{"formula": "Ba-La-Zn compound BaLa2Zn3", "sg": "P4/mmm, tetragonal", "xc": "DFT (r2SCAN)", "average QTAIM charge of Ba [e]": 1.04, "average QTAIM charge of La [e]": 1.13, "average QTAIM charge of Zn [e]": -1.10}
{"formula": "neodymium gallium oxide (Nd4Ga2O9)", "sg": "P21/c, monoclinic", "xc": "r²SCAN shifted to the HSE06 gap", "remark": "4f levels left out", "direct absorption edge (α = 1 μm⁻¹) [eV]": 5.23, "computed energy difference ΔE (absorption onset minus band gap) [eV]": 0.05, "direct absorption edge (α = 10 μm⁻¹) [eV]": 6.08, "direct absorption coefficient at 589 nm [per μm]": 0.00, "η_max of an ideal 0.5 μm thick solar cell (direct transitions only) [%]": 0.0}
{"formula": "K2SrNp2O7", "sg": "I4/mmm", "xc": "hybrid DFT (HSE06)", "computed VBM–CBM gap [eV]": 2.40}
{"formula": "Sc2VRu3", "sg": "Cmmm", "xc": "DFT (r2SCAN)", "average QTAIM charge of Sc [e]": 1.49, "average QTAIM charge of V [e]": 1.11, "average QTAIM charge of Ru [e]": -1.36}
{"formula": "Sr-Ni-Sn compound SrNi2Sn2", "sg": "P4/nmm, tetragonal", "xc": "DFT (r2SCAN)", "interband imaginary permittivity ε″ at 0.5 eV": 78, "interband imaginary permittivity ε″ at 0.75 eV": 51, "interband imaginary permittivity ε″ at 1 eV": 28, "interband imaginary permittivity ε″ at 1.25 eV": 19, "interband imaginary permittivity ε″ at 1.5 eV": 16, "interband imaginary permittivity ε″ at 2 eV": 9.1}
{"formula": "Pt2Te", "sg": "P63/mmc", "xc": "DFT (r2SCAN)", "unscreened Drude plasma frequency ħω_p [eV]": 6.24, "lowest bare plasma energy over all polarisations [eV]": 5.66, "position of the lowest plasmon resonance [eV]": 12.49, "−ε_1/ε_2 at 633 nm": 0.47, "solar absorptivity of the opaque material [%]": 33, "luminous transmittance of a 10 nm thick film [%]": 22}
{"formula": "ScFeCo2", "sg": "R-3m", "xc": "DFT (r2SCAN)", "cobalt site moment [Bohr magnetons]": 1.68}
{"formula": "lithium calcium protactinium sulfide (Li3Ca2PaS6)", "sg": "C2/m, monoclinic", "xc": "r²SCAN+SOC", "r²SCAN energy gap with spin-orbit interaction [eV]": 2.27}
{"formula": "Cs2(HF)(HF2)Cl", "sg": "Fmm2, orthorhombic", "xc": "DFT (r2SCAN)", "energy separation ΔE to the next valence band [eV]": 0.01}
{"formula": "palladium aluminum silicide (PdAl4Si)", "sg": "I41/amd, tetragonal", "xc": "DFT (r2SCAN)", "ρλ product along the least favorable axis [×10⁻¹⁶ Ω m²]": 21.8}
{"formula": "gadolinium molybdenum oxide (Gd2Mo4O15)", "sg": "P-1, triclinic", "xc": "DFT (r2SCAN)", "C44 [GPa]": 33.0, "C55 [GPa]": 29.0, "C66 [GPa]": 37.6, "C14 [GPa]": -0.2, "C15 [GPa]": 3.1, "C16 [GPa]": -5.1}
{"formula": "yttrium palladium germanide (Y3Pd20Ge6)", "sg": "Fm-3m, cubic", "xc": "DFT (r2SCAN)", "ω_p [eV]": 2.77, "root mean square (RMS) electron velocity on the Fermi surface [×10⁵ m/s]": 3.66, "resistivity–mean free path product (ρλ) [×10⁻¹⁶ Ω m²]": 25.5}
{"formula": "potassium vanadium chloride (K5V3Cl12)", "sg": "P-62m, hexagonal", "xc": "r²SCAN+U+rVV10", "average QTAIM charge of K [e]": 0.85, "average QTAIM charge of V [e]": 1.59, "average QTAIM charge of Cl [e]": -0.75}
{"formula": "molybdenum chromium aluminum carbide (Mo2Cr4Al3C3)", "sg": "C2/c, monoclinic", "xc": "DFT (r2SCAN)", "density of states at the Fermi energy [per eV per atom]": 0.44}
{"formula": "Ag-Zn compound Ag7Zn", "sg": "Fm-3m, cubic", "xc": "DFT (r2SCAN)", "ω_p [eV]": 8.35, "root mean square (RMS) electron velocity on the Fermi surface [×10⁵ m/s]": 13.3, "resistivity–mean free path product (ρλ) [×10⁻¹⁶ Ω m²]": 9.63}
{"formula": "silver aluminum fluoride (Ag5Al2F12)", "sg": "C2/m, monoclinic", "xc": "r²SCAN shifted to the HSE06 gap", "computed energy difference ΔE (absorption onset minus band gap) [eV]": 0.05, "direct absorption edge (α = 10 μm⁻¹) [eV]": 2.07, "η_max of an ideal 0.5 μm thick solar cell (direct transitions only) [%]": 19.3}
{"formula": "SrZnFe(PO4)2", "sg": "P-1, triclinic", "xc": "r²SCAN+U", "Zn 3d electron count per atom (filled states)": 9.9, "zinc 3d band centre (filled states only, valence band top at zero) [eV]": -5.85, "Fe 3d electron count per atom (filled states)": 6.2, "iron 3d band centre (filled states only, valence band top at zero) [eV]": -3.25, "P 3p electron count per atom (filled states)": 1.0, "phosphorus 3p band centre (filled states only, valence band top at zero) [eV]": -6.60}
{"formula": "Ca2Ni3Zn", "sg": "P63/mmc", "xc": "DFT (r2SCAN)", "density of states at the Fermi energy [per eV per atom]": 0.59}
{"formula": "europium lutetium selenide (EuLu2Se4)", "sg": "Pnma, orthorhombic", "xc": "r²SCAN+rVV10 shifted to the HSE06 gap", "refractive index along the a axis at 589 nm": 2.66, "refractive index at 589 nm for light polarized along b": 2.50, "n_c(589 nm)": 2.59}
{"formula": "barium lanthanum bismuth oxide (Ba2LaBiO6)", "sg": "I4/m, tetragonal", "xc": "DFT (r2SCAN)", "convex hull distance ΔE_hull [meV atom⁻¹]": 0.0, "E_coh [eV per atom]": 5.33, "density ρ [g/cm³]": 7.00, "ΔE_f with SOC [eV per atom]": -2.550}
{"formula": "Cu-In-Al compound Cu15InAl4", "sg": "P4/mmm, tetragonal", "xc": "DFT (r2SCAN)", "average volume per atom [Å³ per atom]": 12.4}
{"formula": "Ti-Cu-In compound Ti4Cu2In5", "sg": "P2/m, monoclinic", "xc": "DFT (r2SCAN)", "ρλ product along the least favorable axis [×10⁻¹⁶ Ω m²]": 61.1}
{"formula": "uranium bismuth antimonide (UBiSb)", "sg": "P4/nmm, tetragonal", "xc": "r²SCAN+rVV10", "density of states at the Fermi level with spin-orbit coupling [per eV per atom]": 0.58}
{"formula": "Ca-Sc-In compound CaScIn2", "sg": "P4/mmm, tetragonal", "xc": "DFT (r2SCAN)", "average QTAIM charge of Ca [e]": 1.26, "average QTAIM charge of Sc [e]": 1.31, "average QTAIM charge of In [e]": -1.29}